Simulation summary

Task: estimate the r²SCAN result for the francium rubidium potassium bromide FrRbK₂Br₄ [P2/m].
Answer: mean separation ⟨d⟩ between bromine and its 6 closest neighbors 3.459 angstrom